Calculated properties

amorphous In-Ga-Zn oxide (In:Ga:Zn = 1:4:1), In atom (with a share of the trapped electrons; neighbours O at 2.08, 2.11, 2.26 and 2.34 Å; nearest metal Ga at 2.62 Å; 5.64 Å from the defect) at interstitial H (charge -1; as a hydroxyl; nearest metals Zn at 2.4 Å, Ga at 2.4 Å, Ga at 2.4 Å, Ga at 2.5 Å and Ga at 2.7 Å) by HSE06 on r2SCAN geometries (remark: such values missed their lab check, which had only other elements; a learned potential made the glass; metals trap two of the electrons, and in HSE06 such forms are almost never as stable as charge +1; includes a lasting rearrangement of the glass) => quadrupole coupling C_Q of ¹¹⁵In -340 MHz, field-gradient asymmetry η 0.77
amorphous In-Zn oxide (In:Zn = 2:1), In atom (bonded to 5 O; 3.97 Å from the defect) at two interstitial H from a split H2 (charge 0; as one H on metal and a hydroxyl; the metals nearest to either H are Zn at 1.6 Å, Zn at 1.7 Å, In at 2.6 Å, Zn at 2.6 Å and In at 2.6 Å) by HSE06 on r2SCAN geometries (remark: such values missed their lab check, which had only other elements; a learned potential made the glass) => quadrupole coupling C_Q of ¹¹⁵In -70 MHz